Computed values

Formula & Space group & Method & Result \\
\hline
Ta2SiO7 & P2_1 & DFT (PBE) & energy of formation -2.81 eV/atom \\
CeRhGe3 & I4mm & r2SCAN meta-GGA & energy of formation -0.76 eV/atom \\
zinc indium chromium oxide Zn2InCr3O8 & C2 & r2SCAN meta-GGA & net moment 0.00 μB/atom \\
Li2AlCrO4 & R-3m & HSE06 hybrid DFT & calculated least direct gap 5.17 eV; density 3.88 g/cm³ \\
MnCo4P & Cmcm & r2SCAN meta-GGA & calculated band gap 0.00 eV \\
Bi3ThO4F5 & P4/n & r2SCAN meta-GGA & density 9.08 g/cm³; energy above competing phases 47 meV/atom; cohesive energy 4.84 eV/atom \\
lithium magnesium germanide LiMgGe & P-62m & DFT (PBE) & energy of formation -0.30 eV/atom \\
sodium zinc arsenide NaZnAs & P4/nmm & r2SCAN+rVV10 & density 4.55 g/cm³; energy above competing phases -105 meV/atom; cohesive energy 2.49 eV/atom \\